First-principles data

Calculations on Rh2CuAl3 in P4/mmm with r2SCAN meta-GGA yield an average Rh Bader charge of -2.23 e, an average Cu Bader charge of -1.34 e and an average Al Bader charge of 1.93 e.

Calculations on SrBiCoRuO6 in Pc with r2SCAN+U yield a cell volume per atom of 12 A^3/atom.

Calculations on BaCaF in P4/nmm with r2SCAN+rVV10 yield a magnitude of e²qQ/h at the Ca site of 1.38 MHz, a Ca NQR frequency ν_NQR (highest line) of 0.297 MHz, a F-site Vzz of 0.29 ×10²¹ V/m² and an asymmetry parameter η of the F EFG tensor of 0.00.

With r2SCAN meta-GGA, we obtain for ScHf3Ir12 in P4/mmm a small-sphere absorption in water over the 400–700 nm range of 12 μm²/μm³ and a small-sphere absorption in water over the 700–1350 nm range of 4.6 μm²/μm³.

Calculations on Mn3IBr7 in Cm with r2SCAN+U+rVV10 yield a ρλ along the worst axis of 192 ×10⁻¹⁶ Ω m² and a spin polarization of the current of 100 %.

With r2SCAN meta-GGA, we obtain for SrGeIrO6 in P-31c an average Sr Bader charge of 1.71 e, an average Ge Bader charge of 2.51 e, an average Ir Bader charge of 2.27 e and an average O Bader charge of -1.08 e.

With r2SCAN meta-GGA, we obtain for Eu2BiNbO6 in C2/m a NN Nb–O separation of 2.00 Å, a NN Bi–O separation of 2.33 Å and a NN Eu–O separation of 2.46 Å.

With r2SCAN+rVV10 shifted to the HSE06 gap, we obtain for Cs2CaBr4 in I4/mmm a photon energy hν at the 1 per micron onset of direct absorption of 5.75 eV, a calculated offset of the absorption onset above the band gap of 0.14 eV, a photon energy hν at the 10 per micron onset of direct absorption of 6.42 eV, a direct contribution to the absorption coefficient at 589 nm of 0.00 per μm and an ideal PCE at 0.5 μm absorber thickness (direct transitions only) of 0.0 %.

With r2SCAN meta-GGA, we obtain for La2Zn4Ga3Sn in P-4m2 a La-site Vzz of 5.75 ×10²¹ V/m², an asymmetry parameter η of the La EFG tensor of 0.25, a magnitude of e²qQ/h at the La site of 28.7 MHz, a La NQR frequency ν_NQR (highest line) of 6.10 MHz, a Sn-site Vzz of -14.2 ×10²¹ V/m² and an asymmetry parameter η of the Sn EFG tensor of 0.00.

With r2SCAN meta-GGA, we obtain for BaTc(PO4)2 in C2/m a Ba-site Vzz of -11.7 ×10²¹ V/m², an asymmetry parameter η of the Ba EFG tensor of 0.11, a magnitude of e²qQ/h at the Ba site of 66.7 MHz, a Ba NQR frequency ν_NQR (highest line) of 33.4 MHz, a Tc-site Vzz of -4.66 ×10²¹ V/m² and an asymmetry parameter η of the Tc EFG tensor of 0.04.

With r2SCAN meta-GGA, we obtain for the Mössbauer hyperfine parameters of 119Sn in V4AlSn in P4/mmm a Sn Mössbauer isomer shift with respect to CaSnO3 or SnO2 of 1.61 mm/s, an electric quadrupole splitting at the tin nucleus of 1.03 mm/s, a Sn-site Vzz of -12.4 ×10²¹ V/m² and an asymmetry parameter η of the Sn EFG tensor of 0.00.

Calculations on Cd7ZnTe8 in F-43m with r2SCAN shifted to the HSE06 gap + spin-orbit coupling yield a direct contribution to the absorption coefficient at 589 nm of 3.4 per μm and an ideal PCE at 0.5 μm absorber thickness (direct transitions only) of 30.1 %.

With r2SCAN meta-GGA, we obtain for θ-Ni2Si in P63/mmc a Fermi-level DOS projected onto Ni 3d orbitals (per eV per Ni atom) of 0.62 and a Fermi-level DOS projected onto Si 3p orbitals (per eV per Si atom) of 0.31.

With r2SCAN meta-GGA, we obtain for Zr2CuP in P2_1/m a rigidity modulus of 91.5 GPa, an elastic modulus (E) of 229 GPa, a Poisson's ratio (μ) of 0.25, a density of 6.73 g cm⁻³, a bulk modulus (K) of 152 GPa and a universal elastic anisotropy index of 0.31.

Calculations on Zr2NiZn in P4/mmm with r2SCAN meta-GGA yield a formation energy from the elements of -0.3 eV per atom.

With r2SCAN meta-GGA, we obtain for monoclinic scandium oxyfluoride a density-of-states mass of conduction electrons of 3.5 mₑ, a NC (300 K) of 1.7e+20 cm⁻³, an energy difference between the first and second conduction bands of 0.01 eV, a mh* of 1.8 mₑ, a mdh* of 8.5 mₑ and an effective density of states for holes at room temperature of 6.2e+20 cm⁻³.

With r2SCAN meta-GGA, we obtain for dilead molybdate (Pb2MoO5) in C2/m an average Pb Bader charge of 1.43 e, an average Mo Bader charge of 2.68 e and an average O Bader charge of -1.11 e.

With r2SCAN meta-GGA, we obtain for La4O4Se3 in Amm2 a stiffness matrix element C44 of 46.6 GPa, a stiffness matrix element C55 of 8.3 GPa and a stiffness matrix element C66 of 47.2 GPa.

With r2SCAN meta-GGA, we obtain for ZrVCo in Amm2 a formation energy from the elements of -0.1 eV per atom.

Calculations on YGaO3 in R-3c with r2SCAN meta-GGA yield a formation energy from the elements of -2.9 eV per atom.

With HSE06 hybrid DFT, we obtain for elpasolite K2NaInF6 a calculated bandgap of 7.7 eV.

With r2SCAN meta-GGA, we obtain for V7S8 in C2 a NN V–S separation of 2.44 Å.

With r2SCAN meta-GGA, we obtain for CuAuO2 in R-3m a Cu-site μ_spin magnitude (incl. SOC) of 0.88 μ_B.

Calculations on Hf4Au2CN in P-3m1 with r2SCAN meta-GGA yield a ρλ along the worst axis of 40.5 ×10⁻¹⁶ Ω m².

Calculations on Sr2Zn4Ga3Si in P-4m2 with r2SCAN meta-GGA yield a NN Zn–Ga separation of 2.54 Å, a NN Zn–Si separation of 2.57 Å and a NN Sr–Zn separation of 3.29 Å.

With r2SCAN+rVV10, we obtain for Ba6Sb2AsN in P2_1/c a mh* (⊥ ab plane) of 0.70 mₑ, a b-axis hole effective mass of 1.3 mₑ and a mh* (∥ a) of 1.6 mₑ.

Calculations on Ba2SrAl2P4 in C2/m with r2SCAN+rVV10 yield a formation energy from the elements of -1.2 eV per atom.

With r2SCAN+rVV10, we obtain for the Mössbauer hyperfine parameters of 121Sb in M-antimony(III) oxyfluoride a mean IS (vs. InSb) of -5.09 mm/s.

Calculations on Cs2KInSb2 in Ibam with r2SCAN+rVV10 yield a me* along c of 0.32 mₑ, a me* along a of 1.9 mₑ and an electron effective mass me* along the b direction of 2.0 mₑ.

Calculations on MgZrPt2 in Fm-3m with r2SCAN meta-GGA yield an electronic density of states at the Fermi level N(EF) of 0.50 per eV per atom.

With r2SCAN+rVV10, we obtain for C10H16ClNO in P2_1 a formation energy from the elements of -0.2 eV per atom.

Calculations on Ag7Au5 in C2/m with r2SCAN meta-GGA yield an average Ag Bader charge of 0.17 e and an average Au Bader charge of -0.24 e.